First-principles data

Calculations on monoclinic Ta<sub>18</sub>WGe<sub>11</sub> (C2) with DFT (r2SCAN) yield a calculated energy gap of 0.00 eV.